1. Br1 Cl1 Li6 O2 (P4/mmm), +2% biaxial strain in the (001) plane: GW (G₀W₀@PBE) theoretical band gap 6.6 eV